Computed values

Task: estimate the DFT (LDA) result for gold replacing silver (4-fold site) in BiAg$_2$BaP (P4/nmm, tetragonal) (1 in every 16 substituted).
Answer: density of electronic states g(E) within roughly 0.4 eV on either side of the Fermi level 0.263 states/eV per atom

Task: estimate the r²SCAN+SOC result for Rh$_2$Ti$_2$La (I4/mmm, tetragonal).
Answer: density of electronic states g(E) within roughly 0.4 eV on either side of the Fermi level 0.884 states/eV per atom

Task: estimate the DFT-PBEsol result for a neutral Ni-on-Ir antisite in IrCoNi2Al4 (R-3m) (32-atom cell).
Answer: density of electronic states g(E) within roughly 0.4 eV on either side of the Fermi level 0.539 states/eV per atom, spin polarization ratio near the Fermi energy -6.34 %, total magnetization of the cell 2.192 μ_B and largest local spin magnetic moment μ$_{spin}$ 0.453 μ_B

Task: estimate the rMS-RPBEl result for Ra2YMoO6 (Fm-3m).
Answer: density of electronic states g(E) within roughly 0.4 eV on either side of the Fermi level 0.405 states/eV per atom

Task: estimate the DFT-PBEsol result for phosphorus replacing arsenic in SnZr$_4$C$_2$As (P-6m2, hexagonal) (1 in every 4 substituted).
Answer: density of electronic states g(E) within roughly 0.4 eV on either side of the Fermi level 0.368 states/eV per atom

Task: estimate the optPBE-vdW result for a neutral Nb-on-Hf antisite in Hf2NbAl (P4/mmm) (32-atom cell).
Answer: density of electronic states g(E) within roughly 0.4 eV on either side of the Fermi level 0.936 states/eV per atom

Q: What does DFT (LDA) give for TiIrO4 (I41md) (remark: doubtful: the average over energy may be far from the value at the Fermi level itself, and can even change the other way)?
A: The density of electronic states g(E) within roughly 0.4 eV on either side of the Fermi level is 0.433 states/eV per atom.

Task: estimate the DFT-HSE06 result for Co substituting for Ti in L12 TiPt3 (Pm-3m) (1 in 8) (remark: doubtful).
Answer: density of electronic states g(E) within roughly 0.4 eV on either side of the Fermi level 0.238 states/eV per atom

Q: What does DFT-HSE06 give for Ga$_2$Au$_2$Sr (P4/nmm, tetragonal)?
A: The density of electronic states g(E) within roughly 0.4 eV on either side of the Fermi level is 0.383 states/eV per atom.

Q: What does r²SCAN+rVV10 give for Ni$_9$Co$_3$Fe$_2$Mn$_2$ (Pmm2, orthorhombic)?
A: The density of electronic states g(E) within roughly 0.4 eV on either side of the Fermi level is 0.555 states/eV per atom, the spin polarization ratio near the Fermi energy is -42.60 % and the largest local spin magnetic moment μ$_{spin}$ is 3.525 μ_B.

Q: What does r²SCAN+D3(BJ)-ATM give for neutral antisite gallium on the copper sublattice in Ga$_2$CuAu$_4$ (Pbam, orthorhombic) (28-atom supercell)?
A: The density of electronic states g(E) within roughly 0.4 eV on either side of the Fermi level is 0.266 states/eV per atom.

Task: estimate the DFT-PBEsol result for lead replacing silicon (site 5 of 6) in SnSi$_6$C$_2$Ge$_5$ (R3m, rhombohedral) (1 in every 18 substituted).
Answer: density of electronic states g(E) within roughly 0.4 eV on either side of the Fermi level 0.098 states/eV per atom